{"compound": "V3Mn3Si2", "space_group": "No. 160", "method": "DFT-r2SCAN", "bulk elastic modulus [GPa]": 208}